Task: estimate the r²SCAN result for aluminum arsenite (space group Pnma).
Answer: modulus of elasticity in shear 109 GPa and tensile modulus 269 GPa

Task: estimate the r2SCAN+rVV10 result for Ti7Sn4 (space group R-3m).
Answer: modulus of elasticity in shear 48 GPa and tensile modulus 125 GPa

Task: estimate the r²SCAN result for the Ca-Rh-Ga compound Ca2Rh3Ga9 (space group C2/c).
Answer: modulus of elasticity in shear 57 GPa and tensile modulus 145 GPa

Q: What does r2SCAN+rVV10 give for β1-K2ThF6?
A: The modulus of elasticity in shear is 24 GPa and the tensile modulus is 62 GPa.

Q: What does r²SCAN give for Nb3Zn3C (niobium zinc carbide) (space group Fd-3m)?
A: The modulus of elasticity in shear is 115 GPa and the tensile modulus is 284 GPa.

Q: What does r²SCAN give for orthorhombic dinickel germanide?
A: The modulus of elasticity in shear is 48 GPa and the tensile modulus is 133 GPa.

Q: What does r2SCAN+U+rVV10 give for Rb3Mo2Cl9 (rubidium molybdenum chloride) (space group P63/mmc)?
A: The modulus of elasticity in shear is 7 GPa and the tensile modulus is 19 GPa.

Task: estimate the r2SCAN+D4 result for Ta2NbTe6 (space group C2/m).
Answer: modulus of elasticity in shear 24 GPa and tensile modulus 59 GPa

Task: estimate the r²SCAN result for the La-Ni-Ir compound La4Ni3Ir (space group Pmm2).
Answer: modulus of elasticity in shear 15 GPa and tensile modulus 42 GPa

Q: What does r²SCAN give for Y6TeO12 (space group R-3)?
A: The modulus of elasticity in shear is 76 GPa and the tensile modulus is 195 GPa.

Q: What does r2SCAN+rVV10 give for HgCr2O4 (space group Fd-3m)?
A: The modulus of elasticity in shear is 49 GPa and the tensile modulus is 135 GPa.

Q: What does r2SCAN+rVV10 give for Zr4C3N (space group R-3m)?
A: The modulus of elasticity in shear is 184 GPa and the tensile modulus is 440 GPa.

Q: What does r2SCAN+rVV10 give for MgSb4Se7 (space group P-3m1)?
A: The modulus of elasticity in shear is 22 GPa and the tensile modulus is 56 GPa.

Q: What does r²SCAN give for the La-Ni-Cu compound La5Ni2Cu5 (space group C2/m)?
A: The modulus of elasticity in shear is 14 GPa and the tensile modulus is 38 GPa.

Task: estimate the r2SCAN+rVV10 result for MgCd2ZnS4 (magnesium cadmium zinc sulfide) (space group I-42m).
Answer: modulus of elasticity in shear 20 GPa and tensile modulus 56 GPa

Task: estimate the r²SCAN result for Mn2FeZnN (manganese iron zinc nitride) (space group P4/mmm).
Answer: modulus of elasticity in shear 80 GPa and tensile modulus 202 GPa